formula; case; theory; remark; surface energy [J/m²]
the (100) surface of antipolar orthorhombic (Pbca) HfO2; long axis a, with water at a chemical potential of -1.0 eV from a free molecule's energy at 0 K, lowest termination found; r2SCAN+rVV10; this method missed its lab check; 1.13